Computed values

## ScRu6P4 (space group No. 187), neutral hydrogen interstitial (H_{i}), cell size N_atoms = 33
r2SCAN results
largest shift of a host atom: 0.261 Å

## SrPt2Zn3 (space group P6/mmm), neutral Sr interstitial, 36-atom cell
r2SCAN results
largest shift of a host atom: 1.377 Å